Computed values

r2SCAN+rVV10 gives Gd/Nb co-doped tetragonal ZrO2 (P42/nmc) with 12.5% Gd and 12.5% Nb on the cation sites (no applied stress, one SQS realization with cell contents Zr24Gd4Nb4O64) (remark: not checked against measurements) a Hill bulk modulus of 193 GPa and a Hill shear modulus of 60 GPa.